r2SCAN predicts that ZrZn2Si (zirconium zinc silicide) (P4/mmm) has a ΔEf of -0.41 eV per atom.

r2SCAN gives intermetallic PtAu3Al8 (Pm-3m) a ΔEf of -0.61 eV per atom.

r2SCAN+D3(BJ)-ATM gives LiNa2BiBr6 (R3) a ΔEf of -1.57 eV per atom.

rSCAN predicts that InAl2P2As (Imm2) (remark: doubtful: it includes the strain energy of another functional's geometry) has a ΔEf of -0.61 eV per atom.

HSE06 predicts that Hf2Co (I4/mcm) has a ΔEf of -0.07 eV per atom.

LDA predicts that BaMgAl2Si (barium magnesium aluminum silicide) (Imm2) (remark: doubtful: it includes the strain energy of another functional's geometry) has a ΔEf of -0.29 eV per atom.

HSE06 gives Ca2Ir2GaSi (calcium iridium gallium silicide) (P4mm) (remark: doubtful: it includes the strain energy of another functional's geometry) a ΔEf of -0.80 eV per atom.

PBEsol predicts that Ca2Hf3O8 (C2/m) has a ΔEf of -3.41 eV per atom.

PBEsol gives intermetallic Sr2IrCu (R3m) a ΔEf of -0.13 eV per atom.

PBEsol predicts that Lu4SnC2P (P-6m2) has a ΔEf of -0.75 eV per atom.

PBEsol+D3(BJ) predicts that InSb3STe2Se3 (Cm) (remark: doubtful: it includes the strain energy of another functional's geometry) has a ΔEf of -0.25 eV per atom.

SCAN+rVV10 gives Li2AuI (lithium gold iodide) (Fm-3m) a ΔEf of -0.71 eV per atom.

rVV10 gives PtAlO2 (platinum aluminum oxide) (R-3m) a ΔEf of -2.17 eV per atom.

PBEsol predicts that AlPS2Se2 (P1) has a ΔEf of -0.46 eV per atom.

r2SCAN predicts that intermetallic AuIn (Pnma) has a ΔEf of -0.27 eV per atom. In the lab, AuIn (phase not stated) shows a formation enthalpy of -0.234 eV/atom (298.15 K).

PET-MAD-S 1.6 (machine-learned potential) gives CsNa2Sb (cesium sodium antimonide) (R-3m) a ΔEf of -0.55 eV per atom.

r2SCAN predicts that Ta2V2CN3 (Pmm2) has a ΔEf of -0.89 eV per atom.

PBEsol gives InPbI2Br (Cm) a ΔEf of -0.76 eV per atom.

PET-MAD-S 1.6 (machine-learned potential) gives intermetallic AgCu2Al3 (P-3m1) a ΔEf of -0.06 eV per atom.

r2SCAN gives ZrTeS4 (P2/m) (remark: doubtful: it includes the strain energy of another functional's geometry) a ΔEf of -0.88 eV per atom.

SevenNet-l3i5 (machine-learned potential) gives NaBaOH (P4/nmm) a ΔEf of -1.27 eV per atom.

SevenNet-0 (machine-learned potential) predicts that ScTiO (scandium titanium oxide) (P4/nmm) has a ΔEf of -1.97 eV per atom.

SCAN predicts that intermetallic YScPt4Al2 (P-6m2) (remark: doubtful: it includes the strain energy of another functional's geometry) has a ΔEf of -1.43 eV per atom.

LDA predicts that PbHgSeTe (P-6m2) (remark: doubtful: it includes the strain energy of another functional's geometry) has a ΔEf of -0.10 eV per atom.